DFT results

With DFT (PBEsol), we obtain for a 2D sheet of PdSeO3 (isotropic in-plane strain of -1.5%) an IP of 5.19 eV. With DFT (PBE), we obtain for a 2D sheet of WMoO6 (remark: doubtful) an IP of 8.75 eV. Calculations on a 2D sheet of CaPb3I8 with PBE+D3(BJ) yield an IP of 6.48 eV. With DFT (PBE), we obtain for a 2D sheet of HfZrS2Se2 (isotropic in-plane strain of -1.5%) an IP of 5.74 eV. With DFT (PBE), we obtain for a 2D sheet of AlIn4GaSe6 (remark: doubtful) an IP of 5.82 eV. Calculations on a 2D sheet of Sb4S3SeTe2 with DFT (PBEsol) (remark: doubtful) yield an IP of 5.19 eV. With HSE06@PBE, we obtain for a 2D sheet of Bi5SbSeTe8 (isotropic in-plane strain of +2%) an IP of 5.63 eV. Calculations on a 2D sheet of AlCl3 (isotropic in-plane strain of +1%) with DFT (PBEsol) yield an IP of 7.83 eV. With DFT (r2SCAN), we obtain for a 2D sheet of MoSSe an IP of 5.75 eV. Calculations on a sheet of LaYGeI2 (+0.75% biaxial strain in its plane) with HSE06@PBE (remark: doubtful) yield an IP of 5.01 eV. Calculations on a sheet of HfSSe (+0.8% uniaxial strain along a shortest lattice vector) with DFT (LDA) yield an IP of 5.93 eV. With HSE06@PBE, we obtain for a 2D sheet of PbSe an IP of 4.59 eV. Calculations on a 2D sheet of BiSb3Te6 with DFT (PBEsol) yield an IP of 5.05 eV. Calculations on a 2D sheet of MnBi2Te4 with SCAN yield an IP of 4.99 eV. With PBEsol+D3, we obtain for a sheet of Zn2PBr (+1.5% uniaxial strain along a shortest lattice vector) (remark: doubtful) an IP of 4.34 eV. Calculations on a 2D sheet of HfSe2 (in the unit cell of HfS2) with HSEsol yield an IP of 5.79 eV.